Simulation summary

With r²SCAN, we obtain for interstitial H in cubic BAs [F-43m] (charge -1, C3v symmetry, local vibrational mode: the highest of 4, mainly a stretch of B-H) (remark: the neighbours' giving way would lower it by roughly 2%) a 1D anharmonic fundamental frequency along this mode of 2303 cm-1, an anharmonic first-overtone frequency of 4492 cm-1, an anharmonic v = 0 → 1 transition wavenumber on deuteration (H → D) of 1700 cm-1, a hydrogen-to-deuterium ratio of anharmonic vibrational wavenumbers of 1.354 and a relative anharmonic shift from the harmonic wavenumber of -4.7 %.
Calculations on S on C's site next to interstitial H in C [Fd-3m] (charge -1, Cs symmetry, local vibrational mode: the highest of 3, mainly a stretch of S-H) with r²SCAN yield a 1D anharmonic fundamental frequency along this mode of 3036 cm-1, an anharmonic first-overtone frequency of 5992 cm-1, an anharmonic v = 0 → 1 transition wavenumber on deuteration (H → D) of 2188 cm-1, a hydrogen-to-deuterium ratio of anharmonic vibrational wavenumbers of 1.387 and a relative anharmonic shift from the harmonic wavenumber of -2.6 %.
With r²SCAN, we obtain for the Y–H complex (Y_Ti–H_i) in anatase (TiO2) (charge 0, C1 but nearly Cs symmetry, local vibrational mode: the highest of 2, mainly a stretch of O-H) a 1D anharmonic fundamental frequency along this mode of 3463 cm-1, an anharmonic first-overtone frequency of 6749 cm-1, an anharmonic v = 0 → 1 transition wavenumber on deuteration (H → D) of 2553 cm-1, a hydrogen-to-deuterium ratio of anharmonic vibrational wavenumbers of 1.357 and a relative anharmonic shift from the harmonic wavenumber of -4.7 %.